First-principles data

Compound  Space group  System  Theory  Remark  Result
o-HfO2  #29  defect pair of the O self-interstitial and Zr incorporated on the Hf sublattice (O_i–Zr_Hf), charge -1, spin 1/2, about C1 symmetry, nucleus: O with 3 Hf at 2.05 to 2.15 Å, 2.48 Å from the atom with the most spin  PBEsol on HSE06 geometries  this charge is never the stable one; the electron may be partly the host's own  ¹⁷O isotropic hyperfine coupling constant -4.61 MHz; ¹⁷O anisotropic HFCC A_aniso (A∥ = A_iso + 2A_aniso) -7.01 MHz; C_Q(¹⁷O) 1.53 MHz; Voronoi spin population of the atom 0.042 electrons
m-O2Zr  -  Cr incorporated on the Zr sublattice (CrZr), charge -2, spin 2, about C1 symmetry, nucleus: O with 3 Zr at 2.06 to 2.18 Å, 2.8 Å from the atom with the most spin  PBEsol on HSE06 geometries  -  ¹⁷O isotropic hyperfine coupling constant -4.20 MHz; ¹⁷O anisotropic HFCC A_aniso (A∥ = A_iso + 2A_aniso) -0.85 MHz; C_Q(¹⁷O) 0.61 MHz; Voronoi spin population of the atom 0.028 electrons
α-Al2O3  R-3c  Pt on Al's site, charge +2, spin 1/2, about C1 symmetry, nucleus: O with 4 Al at 1.84 to 2.05 Å, 3.46 Å from the atom with the most spin  HSE06  -  ¹⁷O isotropic hyperfine coupling constant -3.99 MHz; ¹⁷O anisotropic HFCC A_aniso (A∥ = A_iso + 2A_aniso) -5.71 MHz; C_Q(¹⁷O) 2.49 MHz; η_EFG 0.53; Voronoi spin population of the atom 0.031 electrons; N_s↑ − N_s↓ in the atom's PAW sphere 0.001 electrons